When an In atom (bonded to 5 O; 3.65 Å from the defect) at interstitial H (charge +1; as a hydroxyl; nearest metals Ga at 2.6 Å, In at 2.8 Å, Ga at 2.9 Å, Zn at 3.0 Å and Zn at 3.4 Å) in low-density non-crystalline InGaZnO4 (mass density 4.75 g/cm³) is calculated with r2SCAN meta-GGA (remark: not checked against measurements; a learned potential made the glass; without the cell's charged background, about 0.2 eV higher per unit of positive charge; with the core hole its sign may differ), the initial-state In 1s binding-energy shift (relative to its element's mean in the defect-free film) is -0.19 eV and the initial-state In 1s binding-energy shift (relative to the same atom without the defect) is 0.10 eV.